| crystal | symmetry | system | method | remark | result |
|---|---|---|---|---|---|
| TiSnO4 | Cmmm | O vacancy, Wyckoff 4j, x = 0, y = 0.19, z = 0.5 | DD-RSH-CAM | further charges may be stable; By its imaginary polar vibration the perfect crystal would distort at 0 K, and these numbers are for the undistorted form | ε(0/2+) − Ev 3.55 eV; Ec − ε(0/2+) 0.94 eV |
| AgNb3O8 | Ibam | Ag-on-Nb antisite, Wyckoff 8j, x = 0.24, y = 0.23, z = 0 | DFT-HSE06 | further charges may be stable | ε(4−/3−) − Ev 2.05 eV; Ec − ε(4−/3−) 0.99 eV |